## GeSi<sub>2</sub> (P3m1), [0001] axis strained uniaxially by -3%
PET-OMat-S (machine-learned potential) results
cell volume per atom: 21 Å³ per atom

## W<sub>2</sub>NbGe<sub>2</sub>Si<sub>4</sub> (C2/m)
PET-OMAD-S (machine-learned potential) results
cell volume per atom: 14 Å³ per atom